r2SCAN + T-matrix and Boltzmann transport predicts that the O interstitial in 4H-carborundum (space group P6₃mc, #186) (4H polytype, neutral, 1e20 defects/cm³, 300 K, relaxation-time approximation) (remark: this method missed its lab check; rough, as an atom is too loosely held to be harmonic; its structure depends on the supercell's size) has a cut-off frequency below which phonon modes account for 50% of the lattice heat conduction of 4.1 THz and a mean free path below which phonons carry 50% of the heat of 860 nm.